According to CCSD(T)//PBE0-D3(BJ), the gas-phase reaction SiF(CH3)3 → SiF(CH2)(CH3) + CH4 (remark: not checked against measurements) has a reaction enthalpy at 298 K of 235.4 kJ/mol.
At the CCSD(T)//PBE0-D3(BJ) level, the gas-phase reaction Hhfac → CF3CCC(CF3)O + H2O (Hhfac: hexafluoroacetylacetone (enol), hfac: hexafluoroacetylacetonate) (remark: not checked against measurements) shows a reaction enthalpy at 298 K of 190.4 kJ/mol.
At the ωB97M-V//ωB97X-D3(BJ) level, the bimolecular gas-phase exchange MoF6 + Al(C2H5)3 → Mo(C2H5)F5 + Al(C2H5)2F (remark: not checked against measurements) shows a reaction enthalpy at 298 K of -103.2 kJ/mol, a Gibbs energy of reaction at 100 °C and 1 bar of -113.0 kJ/mol, a Gibbs energy of reaction at 200 °C and 1 bar of -116.0 kJ/mol, a Gibbs energy of reaction at 300 °C and 1 bar of -118.9 kJ/mol and a Gibbs energy of reaction at 400 °C and 1 bar of -121.9 kJ/mol.
According to PBE0-D3(BJ), the gas-phase reaction WBr6 + H2 → WHBr5 + HBr (remark: not checked against measurements) has a reaction enthalpy at 298 K of 53.4 kJ/mol and a reaction entropy at 298 K and 1 bar of 67 J/(mol K).